First-principles data

CCHCCHC on O-precovered Ru(0001) (9.8 O/nm²), in-plane cell area 1.02 nm² / rev-vdW-DF2 (remark: the layer rearranges into a higher form than its reference, and a lower one may exist) / nearest surface Ru distance from adsorbate C: 1.99 Å / longest carbon-carbon bond length in the adsorbate: 1.48 Å / maximum C–H bond distance in the adsorbate: 1.10 Å